Simulation summary

compound & space group & case & method & remark & result \\
\hline
amorphous InZnO_x (In/Zn = 5/1) & - & In atom (bonded to 5 O; 3.22 Å from the defect) at interstitial H (charge +1; as a hydroxyl; nearest metals In at 2.7 Å, Zn at 2.7 Å, In at 2.8 Å, In at 2.9 Å and In at 3.2 Å) & r2SCAN & not checked against measurements; a learned potential made the glass; includes a lasting rearrangement of the glass; without the cell's charged background, about 0.2 eV higher per unit of positive charge; with the core hole its sign may differ & initial-state In 1s core-level binding energy shift relative to the In average in the defect-free film -0.24 eV; In 1s binding energy shift in the initial-state approximation, relative to the same atom without the defect -0.20 eV \\
bare Cu(110) & - & C atom (in C2H5; bonded to 2 H and C, and to 2 Cu of the surface) of the adsorbed product of the step ZnEt2 → ZnEt* + Et*, coverage 0.93 per nm² & r2SCAN on r2SCAN+rVV10 geometries & the product may have lower forms & ground-state q$_{Bader}$(C) -0.32 e; Bader charge of C with the core hole (hole charge included) -1.14 e; Bader electrons gained by the adsorbate upon core-hole creation (overestimates the charge transfer) 0.68 \\
GaN(0001), with three F for every four top Ga atoms & - & recoil ejection of F from the surface, kick along the outward normal to the F atom, which has 1 F-Ga bond to the surface and is outermost, 1.05 nm² cell at 0 K, one trajectory after a recoil of 5.735 eV & r2SCAN molecular dynamics & - & local magnetic moment in the atomic spheres of the F at 7.38 fs 0.00 μ_B; local magnetic moment in the atomic spheres of the F at 16.32 fs 0.00 μ_B; local magnetic moment in the atomic spheres of the F at 25.64 fs 0.00 μ_B; local magnetic moment in the atomic spheres of the F at 39.69 fs 0.42 μ_B; local magnetic moment in the atomic spheres of the F at 56.3 fs 0.51 μ_B \\
amorphous InGaO_x (In/Ga = 1/2) & - & O atom (bonded to 2 In and 1 Ga at 1.84 to 2.17 Å), non-defective cell, melt-quench realization 7 & r2SCAN with semicore states & such values missed their lab check; a learned potential made the glass & ¹⁷O quadrupole coupling constant (C_Q) 4.11 MHz \\
zirconium diboride & P6/mmm, No. 191 & Cr impurity, Δμ$_{i}$ ≤ 0 and vacancy E$_{f}$ ≥ 0 as the only bounds on the rich limits, no limits from other compounds & r2SCAN & this method missed its lab check; may not be converged with the cell's size; this route is in doubt & Zr-rich equilibrium activation enthalpy of diffusion via V_Zr, with its most stable site as the zero of energy 10.23 eV; activation energy for Zr-vacancy-mediated diffusion at equilibrium under B-rich conditions, referenced to the most stable site 7.03 eV \\
germanium & - & substitutional Hg impurity, at the measured lattice, charge 0, spin 1, about C3v symmetry, nucleus: Ge with 4 Ge at 2.43 to 2.46 Å, 3.99 Å from the atom with the most spin, mean of 3 alike & PBEsol on HSE06 geometries & the ground state is unsure; probably depends on the cell's size; sensitive to the k-mesh; the isotropic part lacks core polarization & isotropic ⁷³Ge hyperfine constant -0.90 MHz; ⁷³Ge anisotropic hf coupling A$_{aniso}$ (A∥ = A$_{iso}$ + 2A_aniso) -0.40 MHz \\
monoclinic hafnium oxide & - & La substitutional on Hf neighboring a Nb substitutional on Hf, charge +2, spin 1, about C1 symmetry, nucleus: Nb with 7 O at 1.87 to 2.27 Å, part of the defect, 7.77 Å from the atom with the most spin & r2SCAN on HSE06 geometries & - & site spin magnetisation (Voronoi-cell integration) 0.000 electrons \\
rock salt Al0.75Sc0.25N with Mg on 8.33% of the cation sites and Si on 8.33% of the cation sites & - & stress-free, one quasi-random Al28Sc12Si4Mg4N48 cell & HSE06 on r2SCAN+rVV10 geometries & not checked against measurements & valence band edge relative to the wurtzite VBM, with levels aligned at the anions 0.71 eV; conduction band minimum relative to that of the wurtzite phase, anion-aligned -0.33 eV \\